Relaxed structures from a DFT study of interstitial O near the interface of SiO2 on 4H-SiC(1-100)

They can include metastable forms and reference structures, such as a clean host or a free molecule. Learned potentials proposed many of the starting structures, and made any amorphous part.

A periodic cell (C80H4O70Si112, charge +2), relaxed in r2SCAN:
266
Lattice="12.3112 0 0 0 10.0772 0 -0.1149 0.7693 25.09" pbc="T T T"
Si 7.525 4.922 0.156
Si 4.465 5.245 0.183
O 7.18 6.765 0.203
C 1.469 7.176 0.205
C 4.545 7.165 0.176
H 3.026 10.022 0.177
Si 1.455 5.282 0.297
C 10.802 7.02 0.324
Si 10.731 5.127 0.353
C 6.008 4.51 1.049
Si 2.999 2.767 1.115
C 9.094 4.582 1.104
Si 2.998 7.756 1.137
Si 6.053 2.627 1.162
Si 9.164 2.702 1.23
Si 12.288 2.662 1.157
C 12.277 4.543 1.171
C 2.996 4.661 1.192
Si 0.008 7.777 1.202
Si 5.926 7.754 1.226
Si 9.399 7.946 1.194
C 3.028 9.619 1.2
C 6.187 9.589 1.17
C 12.232 9.652 1.193
C 9.237 9.767 1.205
C 1.509 2.089 2.032
C 4.52 2.067 2.013
Si 1.493 0.201 2.058
Si 4.56 0.18 2.052
Si 7.668 0.192 2.119
Si 10.757 0.253 2.131
C 7.614 2.083 2.07
C 10.733 2.132 2.074
Si 6.074 5.187 2.907
Si 9.147 5.241 2.909
C 3.02 7.135 2.923
C 6.094 7.09 2.913
C 9.175 7.15 2.863
C 12.269 7.113 2.941
Si 3.012 5.244 2.959
Si 12.263 5.21 2.956
Si 1.492 2.711 3.829
Si 4.543 2.697 3.819
Si 7.635 2.709 3.846
C 1.483 4.6 3.845
C 4.552 4.587 3.808
C 7.625 4.604 3.796
C 10.693 4.62 3.804
Si 4.545 7.747 3.841
Si 1.491 7.755 3.849
Si 7.643 7.752 3.818
Si 10.736 7.758 3.838
C 1.483 9.642 3.829
C 4.576 9.632 3.82
Si 10.722 2.732 3.851
C 7.655 9.629 3.854
C 10.727 9.644 3.858
Si 3.024 0.187 4.724
Si 6.106 0.19 4.73
Si 12.268 0.198 4.747
C 3.019 2.08 4.708
C 6.094 2.083 4.694
C 9.183 2.091 4.718
C 12.259 2.096 4.712
Si 9.193 0.195 4.755
Si 1.482 5.23 5.631
Si 4.562 5.221 5.604
Si 7.639 5.231 5.601
Si 10.712 5.239 5.605
C 1.489 7.125 5.615
C 4.568 7.118 5.596
C 7.655 7.123 5.577
C 10.719 7.129 5.595
Si 3.02 2.707 6.491
Si 6.105 2.707 6.477
Si 9.19 2.713 6.509
Si 12.255 2.716 6.5
C 3.028 4.597 6.499
C 6.101 4.595 6.465
C 9.184 4.603 6.482
C 12.242 4.605 6.496
Si 3.032 7.745 6.511
Si 6.116 7.748 6.487
Si 9.188 7.754 6.503
Si 12.259 7.752 6.514
C 3.027 9.633 6.491
C 6.114 9.634 6.487
C 9.196 9.64 6.51
C 12.263 9.638 6.506
C 4.569 2.08 7.333
C 1.474 2.085 7.365
C 7.645 2.084 7.358
C 10.73 2.095 7.402
Si 1.487 10.268 7.397
Si 4.571 10.263 7.374
Si 7.654 10.269 7.39
Si 10.734 10.274 7.416
Si 6.106 5.227 8.248
C 6.131 7.119 8.246
Si 3.036 5.226 8.298
Si 9.192 5.234 8.277
Si 12.243 5.232 8.294
C 3.043 7.12 8.281
C 9.195 7.127 8.268
C 12.254 7.125 8.289
Si 1.469 2.703 9.145
Si 4.577 2.707 9.097
Si 7.648 2.711 9.138
C 7.64 4.598 9.101
C 4.581 9.618 9.132
Si 10.735 2.719 9.204
C 1.471 4.593 9.154
C 4.592 4.596 9.171
C 10.711 4.61 9.214
Si 1.496 7.748 9.168
Si 4.607 7.735 9.157
Si 7.661 7.752 9.165
Si 10.715 7.755 9.198
C 1.485 9.634 9.166
C 7.666 9.636 9.153
C 10.742 9.643 9.186
C 3.035 2.05 9.921
C 6.095 2.072 9.966
C 9.181 2.082 10.029
Si 3.045 10.23 10.026
Si 6.115 10.266 10.012
C -0.031 2.104 10.12
Si -0.038 10.278 10.104
Si 9.202 10.277 10.066
Si 1.472 5.24 10.929
Si 7.636 5.238 10.856
C 1.506 7.13 10.938
C 4.654 7.115 10.936
C 7.67 7.136 10.943
Si 4.637 5.222 10.995
Si 10.709 5.262 11.03
C 10.701 7.155 10.999
Si 3.023 2.702 11.624
Si 6.056 2.677 11.725
Si 9.199 2.686 11.808
C 3.022 4.59 11.751
C 9.114 4.562 11.776
Si 3.099 7.7 11.787
Si -0.04 7.773 11.819
Si 6.163 7.802 11.845
C 3.062 9.571 11.804
C 6.128 9.675 11.774
Si -0.026 2.76 11.948
C 6.198 4.551 11.863
C -0.054 4.655 11.932
Si 9.166 7.819 11.888
C -0.029 9.633 11.896
C 9.211 9.696 11.852
C 4.505 2.089 12.591
C 7.593 2.114 12.64
C 1.603 2.051 12.666
C 10.723 2.091 12.73
Si 1.561 10.223 12.71
Si 4.581 10.277 12.665
Si 7.637 10.326 12.693
Si 10.753 10.296 12.811
O 8.695 4.944 13.146
O 3.272 6.929 13.239
O 12.24 7.117 13.319
Si 7.155 4.447 13.528
Si 2.985 5.335 13.464
O 6.374 7.488 13.47
O 8.967 7.557 13.517
Si 0.079 5.519 13.616
H 10.649 2.484 13.755
O 7.298 2.835 13.891
O 2.122 2.526 13.963
Si 3.769 2.774 14.129
H 4.617 9.819 14.069
O 1.556 5.246 14.202
O 1.73 9.712 14.239
O 7.6 9.71 14.205
O 4.011 4.402 14.324
Si 7.648 8.08 14.348
O 10.824 9.833 14.383
O 11.365 5.112 14.788
O 6.678 5.129 14.873
O 4.233 2.063 15.477
Si 1.768 8.988 15.682
O 2.798 7.725 15.766
O 7.653 7.791 15.943
Si 11.195 9.397 15.905
O 0.243 8.509 15.972
Si 11.351 4.672 16.339
O 11.065 3.076 16.376
Si 6.132 5.158 16.388
O 5.109 6.414 16.434
O 9.966 8.645 16.607
O 11.51 0.59 16.845
Si 4.029 7.531 16.815
O 2.288 10.081 16.778
Si 4.223 2.835 16.9
O 5.509 3.781 16.96
O 2.975 3.857 17.027
O 0.464 4.922 17.111
O 10.142 5.415 17.091
O 4.655 9.039 17.062
Si 8.523 8.312 17.242
O 7.433 5.256 17.297
Si 11.725 2.042 17.427
O 0.965 2.415 17.69
Si 3.621 10.154 17.711
Si 1.564 3.921 17.782
O 4.187 1.581 17.931
Si 8.824 5.51 18.014
O 7.798 9.587 17.999
O 3.366 7.098 18.241
O 8.713 7.117 18.363
O 11.044 2.245 18.882
O 8.931 4.354 19.173
O 3.282 9.591 19.203
O 1.879 4.336 19.317
O 9.725 9.812 19.544
Si 8.128 10.179 19.494
Si 3.501 8.024 19.556
O 7.966 1.749 19.77
O 4.999 7.82 20.132
O 12.009 8.242 20.082
Si 8.631 3.199 20.291
Si 11.355 2.214 20.466
Si 10.944 9.403 20.509
O 2.338 7.57 20.565
O 7.211 9.306 20.578
Si 1.271 4.378 20.803
O 11.721 0.688 20.903
O 0.232 3.16 20.987
O 0.483 5.797 20.979
Si 0.795 7.385 20.958
O 9.964 2.745 21.105
Si 6.249 8.075 21.098
O 7.08 6.682 21.274
O 7.833 4.106 21.435
O 10.096 8.832 21.765
O 2.472 4.167 21.912
Si 7.919 5.577 22.095
O 9.427 6.278 22.25
O 0.631 7.959 22.465
O 5.588 8.297 22.582
Si 9.814 7.732 22.821
O 2.956 8.933 23.108
Si 2.727 4.503 23.463
O 8.344 8.135 23.642
Si 1.406 8.793 23.597
Si 4.49 8.886 23.599
O 7.425 5.442 23.666
O 0.781 10.311 23.683
O 4.974 10.452 23.741
O 4.073 5.424 23.753
O 7.668 0.82 23.903
O 10.492 0.847 23.889
O 1.437 5.414 23.889
H 10.657 5.475 24.037
O 10.848 8.065 24.022
Si 11.994 1.044 24.558
Si 6.172 1.065 24.562
Si 9.09 1.254 24.597
O 2.846 3.263 24.555
O 5.967 2.67 24.765
O 12.192 2.665 24.765
O 9.057 2.872 24.792
C 8.142 8.219 24.883

A periodic cell (C80H4O70Si112, charge +2), relaxed in r2SCAN:
266
Lattice="12.3112 0 0 0 10.0772 0 -0.1149 0.7693 25.09" pbc="T T T"
Si 7.623 4.863 0.002
Si 4.508 5.292 0.168
C 1.46 7.204 0.209
C 4.63 7.215 0.173
H 3.022 10.066 0.178
Si 1.468 5.312 0.295
C 10.658 7.037 0.31
Si 10.731 5.136 0.355
O 7.602 7.563 0.535
C 6.08 4.592 0.996
Si 3.005 2.817 1.117
C 9.127 4.545 1.102
Si 3.016 7.795 1.137
Si 6.068 2.688 1.152
Si 9.177 2.687 1.241
Si 12.286 2.675 1.151
C 12.286 4.567 1.165
C 3.021 4.711 1.18
Si 12.265 7.79 1.18
C 3.023 9.661 1.2
C 6.121 9.715 1.214
C 9.189 9.738 1.213
C 12.213 9.663 1.187
Si 5.962 7.893 1.266
Si 9.301 7.928 1.287
C 1.51 2.117 2.025
C 4.522 2.145 2.015
Si 1.48 0.223 2.052
Si 7.637 0.24 2.138
Si 10.739 0.243 2.129
Si 4.538 0.261 2.066
C 7.615 2.119 2.079
C 10.738 2.123 2.079
Si 6.099 5.241 2.877
Si 9.153 5.236 2.909
C 6.098 7.147 2.926
C 9.181 7.147 2.926
C 12.26 7.131 2.929
C 3.027 7.17 2.919
Si 12.267 5.228 2.952
Si 3.024 5.28 2.952
Si 1.494 2.736 3.825
Si 4.548 2.745 3.819
C 1.492 4.626 3.837
C 4.572 4.632 3.794
C 7.627 4.632 3.794
C 10.702 4.627 3.802
Si 1.489 7.78 3.837
Si 4.545 7.787 3.846
C 1.478 9.667 3.825
C 4.564 9.675 3.827
Si 7.634 2.739 3.851
Si 10.726 2.74 3.853
Si 7.639 7.778 3.852
Si 10.744 7.768 3.859
C 7.649 9.657 3.867
C 10.721 9.654 3.864
Si 3.018 0.217 4.728
Si 6.097 0.22 4.738
Si 12.266 0.217 4.747
C 3.022 2.112 4.705
C 6.093 2.113 4.696
C 9.183 2.112 4.721
C 12.263 2.113 4.713
Si 9.19 0.216 4.761
Si 1.487 5.252 5.626
Si 4.571 5.253 5.596
Si 7.642 5.253 5.602
Si 10.716 5.252 5.606
C 1.49 7.147 5.607
C 4.569 7.149 5.599
C 7.653 7.144 5.598
C 10.725 7.142 5.609
Si 3.022 2.731 6.489
Si 6.105 2.73 6.48
Si 9.191 2.731 6.511
Si 12.258 2.733 6.501
C 3.035 4.62 6.492
C 6.104 4.617 6.465
C 9.186 4.62 6.482
C 12.249 4.622 6.495
Si 3.03 7.768 6.51
Si 6.113 7.772 6.496
Si 9.192 7.771 6.512
Si 12.264 7.769 6.519
C 3.024 9.656 6.493
C 6.112 9.657 6.493
C 9.196 9.657 6.515
C 12.263 9.655 6.507
C 4.569 2.101 7.334
C 1.478 2.103 7.366
C 7.646 2.103 7.36
C 10.732 2.111 7.402
Si 1.487 10.287 7.399
Si 4.568 10.283 7.378
Si 7.654 10.287 7.394
Si 10.735 10.29 7.419
Si 6.108 5.244 8.249
Si 3.04 5.243 8.294
Si 9.194 5.248 8.278
Si 12.247 5.246 8.294
C 3.043 7.137 8.28
C 6.13 7.136 8.25
C 9.198 7.141 8.273
C 12.259 7.139 8.291
Si 1.472 2.716 9.146
Si 4.578 2.722 9.098
Si 7.649 2.725 9.141
C 7.642 4.612 9.102
C 4.581 9.633 9.134
Si 10.737 2.732 9.204
C 1.477 4.606 9.151
C 4.594 4.611 9.171
C 10.714 4.623 9.213
Si 4.607 7.75 9.158
Si 1.498 7.762 9.172
Si 7.662 7.766 9.166
Si 10.719 7.767 9.199
C 1.486 9.648 9.168
C 7.666 9.651 9.155
C 10.743 9.656 9.188
C 3.037 2.063 9.923
C 6.095 2.085 9.969
C 9.182 2.095 10.03
Si 3.046 10.243 10.029
Si 6.115 10.279 10.014
C -0.029 2.113 10.118
Si -0.035 10.287 10.106
Si 9.203 10.29 10.066
Si 1.478 5.249 10.927
Si 7.638 5.248 10.858
C 1.509 7.14 10.942
C 4.654 7.125 10.934
C 7.672 7.146 10.94
Si 4.64 5.232 10.995
Si 10.712 5.271 11.029
C 10.705 7.164 10.997
Si 3.025 2.71 11.627
Si 6.057 2.684 11.73
Si 9.2 2.694 11.81
C 3.027 4.599 11.752
C 9.116 4.571 11.78
Si 3.102 7.71 11.789
Si -0.039 7.777 11.824
Si 6.164 7.809 11.84
C 3.064 9.58 11.806
C 6.129 9.683 11.776
Si -0.025 2.766 11.943
C 6.2 4.559 11.866
C -0.047 4.66 11.922
Si 9.17 7.827 11.881
C -0.026 9.639 11.899
C 9.212 9.704 11.851
C 4.505 2.097 12.599
C 7.594 2.118 12.645
C 1.601 2.058 12.665
C 10.725 2.098 12.73
Si 1.563 10.23 12.714
Si 4.583 10.284 12.669
Si 7.639 10.329 12.698
Si 10.754 10.302 12.809
O 8.695 4.947 13.151
O 3.283 6.936 13.239
O 12.227 7.11 13.32
Si 7.154 4.452 13.532
Si 2.993 5.344 13.465
O 6.376 7.482 13.461
O 8.975 7.555 13.506
Si 0.085 5.51 13.605
H 10.654 2.491 13.754
O 7.298 2.839 13.894
O 2.112 2.54 13.961
Si 3.759 2.778 14.136
H 4.62 9.822 14.071
O 1.562 5.26 14.199
O 1.738 9.719 14.244
O 7.602 9.699 14.206
O 4.008 4.405 14.333
Si 7.652 8.066 14.337
O 10.825 9.83 14.378
O 11.38 5.042 14.76
O 6.676 5.125 14.881
O 4.193 2.053 15.487
Si 1.772 8.974 15.678
O 2.802 7.712 15.759
O 7.661 7.742 15.922
O 0.248 8.482 15.95
Si 11.2 9.37 15.89
Si 11.347 4.63 16.318
O 11.047 3.038 16.407
Si 6.118 5.134 16.391
O 5.093 6.388 16.449
O 9.975 8.604 16.582
O 11.518 0.552 16.842
Si 4.016 7.508 16.825
O 2.281 10.051 16.795
Si 4.207 2.814 16.916
O 5.502 3.749 16.95
O 10.118 5.401 17.005
O 2.976 3.854 17.077
O 0.449 4.893 17.105
O 4.648 9.011 17.085
Si 8.537 8.254 17.217
O 7.408 5.232 17.318
Si 11.731 1.998 17.437
O 0.971 2.387 17.674
Si 3.612 10.125 17.73
Si 1.545 3.9 17.796
O 4.177 1.554 17.942
Si 8.833 5.463 17.972
O 7.794 9.521 17.96
O 3.331 7.074 18.241
O 8.737 7.067 18.345
O 11.08 2.16 18.909
O 8.995 4.267 19.081
O 3.272 9.558 19.223
O 1.81 4.306 19.342
O 9.714 9.754 19.524
Si 8.117 10.106 19.451
Si 3.472 7.984 19.566
O 7.956 1.675 19.68
O 4.967 7.756 20.145
O 11.991 8.201 20.102
Si 8.621 3.12 20.188
Si 11.332 2.149 20.503
O 7.197 9.233 20.535
Si 10.894 9.331 20.529
O 2.311 7.527 20.578
Si 1.226 4.341 20.838
O 0.202 3.105 21.039
O 0.446 5.764 21.03
Si 0.771 7.352 20.989
O 11.641 10.696 20.98
O 9.918 2.696 21.077
Si 6.229 8.025 21.09
O 7.737 4.02 21.25
O 7.038 6.621 21.317
O 9.993 8.671 21.708
O 2.454 4.158 21.925
Si 7.862 5.421 22.027
O 9.382 6.106 22.214
O 0.615 7.959 22.487
O 5.592 8.319 22.574
Si 9.719 7.574 22.775
O 2.961 8.939 23.118
Si 2.735 4.534 23.463
O 7.409 5.09 23.57
O 8.254 8.009 23.624
Si 1.405 8.809 23.599
Si 4.503 8.923 23.596
O 4.077 5.471 23.741
O 0.773 10.324 23.682
O 4.968 10.49 23.739
O 7.637 0.825 23.916
O 10.476 0.836 23.891
O 1.445 5.445 23.887
H 10.673 5.501 24.031
O 10.681 8.063 23.996
Si 6.151 1.115 24.576
Si 11.977 1.054 24.552
Si 9.068 1.221 24.6
O 2.859 3.3 24.56
C 7.756 7.462 24.634
O 5.961 2.723 24.759
O 12.182 2.675 24.759
O 9.062 2.837 24.814

A periodic cell (C80H4O70Si112), relaxed in r2SCAN:
266
Lattice="12.3112 0 0 0 10.0772 0 -0.1149 0.7693 25.09" pbc="T T T"
C 7.762 7.505 0.038
Si 7.571 4.771 0.074
Si 4.527 5.306 0.179
C 1.473 7.21 0.228
C 4.603 7.232 0.157
H 3.015 10.069 0.186
Si 10.721 5.154 0.335
Si 1.461 5.321 0.305
C 10.738 7.047 0.365
Si 6.117 7.938 1.039
Si 2.992 2.821 1.135
C 6.029 4.522 1.068
C 9.126 4.542 1.12
Si 3.039 7.793 1.125
Si 6.008 2.68 1.202
Si 12.272 2.676 1.161
C 12.278 4.561 1.168
C 3.015 4.714 1.184
Si 9.238 7.825 1.19
Si 12.27 7.781 1.187
C 3.012 9.66 1.206
C 9.166 9.711 1.198
C 12.204 9.659 1.195
C 6.104 9.775 1.197
Si 9.19 2.698 1.26
Si 1.468 0.222 2.044
C 1.498 2.115 2.038
Si 7.637 0.235 2.108
Si 10.704 0.22 2.108
Si 4.534 0.253 2.06
C 4.477 2.127 2.061
C 7.606 2.117 2.075
C 10.739 2.107 2.103
C 6.147 7.162 2.813
Si 6.104 5.248 2.851
Si 9.153 5.24 2.9
Si 12.265 5.227 2.945
Si 3.028 5.283 2.948
C 9.195 7.138 2.928
C 12.275 7.128 2.946
C 3.038 7.171 2.916
Si 1.49 2.735 3.824
Si 4.538 2.749 3.827
Si 7.63 2.739 3.836
C 1.494 4.624 3.842
C 4.574 4.641 3.804
C 7.626 4.628 3.799
C 10.705 4.622 3.811
Si 1.499 7.776 3.827
Si 4.59 7.782 3.775
Si 7.651 7.767 3.8
Si 10.734 7.758 3.835
C 1.478 9.665 3.827
C 4.569 9.667 3.823
Si 10.727 2.735 3.852
C 10.716 9.647 3.861
C 7.647 9.654 3.855
Si 3.023 0.213 4.713
Si 6.102 0.216 4.717
Si 9.184 0.209 4.74
Si 12.26 0.212 4.73
C 3.016 2.11 4.72
C 6.09 2.111 4.699
C 9.179 2.109 4.723
C 12.263 2.11 4.724
Si 1.49 5.253 5.617
Si 4.575 5.258 5.583
Si 7.643 5.255 5.584
Si 10.719 5.252 5.594
C 1.498 7.148 5.61
C 7.653 7.146 5.581
C 10.73 7.142 5.609
C 4.587 7.152 5.567
Si 3.021 2.733 6.485
Si 6.106 2.731 6.468
Si 9.19 2.732 6.498
Si 12.259 2.733 6.494
C 3.038 4.623 6.496
C 6.105 4.619 6.466
C 9.187 4.621 6.482
C 12.251 4.622 6.498
Si 3.045 7.768 6.483
Si 6.12 7.772 6.472
Si 9.192 7.769 6.49
Si 12.265 7.768 6.504
C 3.027 9.656 6.489
C 6.114 9.659 6.488
C 9.195 9.657 6.509
C 12.263 9.655 6.504
C 4.57 2.103 7.335
C 1.477 2.105 7.371
C 7.646 2.105 7.361
C 10.731 2.113 7.403
Si 1.488 10.287 7.385
Si 4.572 10.285 7.363
Si 7.654 10.288 7.379
Si 10.733 10.291 7.403
Si 6.109 5.248 8.236
C 6.132 7.14 8.243
Si 3.042 5.247 8.283
Si 12.248 5.249 8.284
Si 9.194 5.252 8.264
C 3.05 7.141 8.271
C 9.197 7.145 8.268
C 12.261 7.142 8.29
Si 1.472 2.72 9.138
Si 4.579 2.727 9.089
Si 7.649 2.729 9.13
C 7.643 4.617 9.101
Si 4.61 7.754 9.145
C 4.583 9.638 9.129
Si 10.736 2.735 9.193
C 1.477 4.611 9.151
C 4.596 4.616 9.17
C 10.714 4.627 9.213
Si 1.502 7.765 9.157
Si 7.663 7.77 9.154
Si 10.718 7.771 9.186
C 1.487 9.651 9.163
C 7.666 9.655 9.151
C 10.743 9.66 9.182
C 3.038 2.068 9.922
C 6.096 2.09 9.967
C 9.182 2.1 10.029
Si 3.047 10.248 10.016
Si 6.116 10.284 10.003
C -0.03 2.119 10.117
Si -0.036 10.292 10.092
Si 9.203 10.294 10.055
Si 7.638 5.254 10.849
Si 1.477 5.255 10.918
C 1.51 7.146 10.935
C 4.656 7.132 10.931
C 7.671 7.152 10.939
Si 4.639 5.239 10.984
Si 10.71 5.277 11.021
C 10.703 7.17 10.994
Si 3.025 2.717 11.62
Si 6.057 2.693 11.721
C 3.026 4.606 11.748
Si 9.199 2.702 11.803
C 9.114 4.579 11.778
Si 3.102 7.716 11.779
Si -0.039 7.783 11.813
Si 6.165 7.817 11.836
C 3.064 9.587 11.8
C 6.128 9.691 11.771
C 9.211 9.711 11.845
Si -0.026 2.772 11.935
C 6.199 4.567 11.862
C -0.05 4.667 11.923
Si 9.168 7.834 11.877
C -0.028 9.645 11.89
C 4.505 2.105 12.596
C 7.593 2.13 12.64
C 1.601 2.066 12.659
C 10.724 2.104 12.726
Si 1.56 10.237 12.699
Si 4.582 10.292 12.66
Si 7.639 10.34 12.686
Si 10.752 10.307 12.8
O 8.691 4.958 13.151
O 3.28 6.944 13.233
O 12.232 7.12 13.314
Si 7.148 4.463 13.525
Si 2.989 5.352 13.455
O 6.377 7.502 13.464
O 8.971 7.571 13.508
Si 0.083 5.521 13.604
H 10.654 2.495 13.751
O 7.297 2.85 13.892
O 2.113 2.541 13.959
Si 3.758 2.788 14.131
H 4.616 9.834 14.065
O 1.561 5.267 14.194
O 1.724 9.727 14.23
O 7.603 9.722 14.2
O 4.002 4.416 14.328
Si 7.653 8.09 14.34
O 10.818 9.831 14.369
O 11.383 5.075 14.774
O 6.651 5.139 14.868
O 4.197 2.078 15.488
O 2.8 7.737 15.743
Si 1.764 8.993 15.668
O 7.66 7.789 15.93
Si 11.193 9.396 15.89
O 0.24 8.502 15.951
Si 11.349 4.669 16.337
O 11.045 3.08 16.421
Si 6.115 5.16 16.388
O 5.087 6.413 16.457
O 9.966 8.651 16.597
O 11.533 0.597 16.802
Si 4.001 7.531 16.829
O 2.277 10.085 16.767
Si 4.203 2.84 16.918
O 5.499 3.776 16.954
O 10.13 5.449 17.028
O 2.974 3.88 17.078
O 0.457 4.928 17.117
O 4.632 9.034 17.086
Si 8.524 8.308 17.241
O 7.424 5.257 17.282
Si 11.73 2.028 17.443
O 0.971 2.422 17.674
Si 3.592 10.148 17.727
Si 1.548 3.932 17.816
O 4.166 1.576 17.937
Si 8.829 5.494 17.986
O 7.785 9.581 17.972
O 3.283 7.103 18.223
O 8.712 7.101 18.346
O 11.08 2.163 18.907
O 8.98 4.277 19.064
O 3.214 9.585 19.203
O 1.825 4.334 19.355
Si 8.082 10.143 19.497
Si 3.396 8.007 19.565
O 9.672 9.768 19.556
O 7.941 1.725 19.757
O 4.889 7.78 20.128
O 11.825 8.162 20.223
Si 8.623 3.194 20.253
Si 11.339 2.153 20.506
O 2.189 7.563 20.517
O 7.132 9.225 20.506
Si 10.793 9.357 20.645
Si 1.236 4.348 20.86
O 0.236 3.088 21.013
O 0.419 5.745 21.046
Si 0.68 7.346 21.04
O 11.637 10.706 20.974
O 9.948 2.742 21.079
Si 6.148 8.032 21.104
O 7.844 4.173 21.303
O 6.847 6.584 21.364
O 2.46 4.166 21.941
O 9.844 8.916 21.856
Si 7.769 5.53 22.209
O 0.616 7.94 22.529
O 5.501 8.412 22.531
O 9.065 6.505 22.557
Si 9.413 8.014 23.079
O 2.919 8.991 23.112
Si 2.74 4.538 23.492
Si 1.382 8.819 23.631
Si 4.457 8.963 23.61
O 7.357 4.891 23.663
O 0.735 10.329 23.684
O 4.087 5.457 23.755
O 4.919 10.535 23.759
O 10.45 0.87 23.885
O 7.562 1.131 23.882
O 1.45 5.453 23.893
O 8.232 8.849 23.908
H 10.681 5.487 24.024
O 10.729 8.101 24.034
Si 11.941 1.053 24.562
Si 6.089 1.213 24.574
Si 9.027 1.238 24.599
O 2.834 3.298 24.578
O 7.274 7.048 24.662
O 12.181 2.672 24.774
O 5.791 2.795 24.787
O 9.139 2.856 24.847
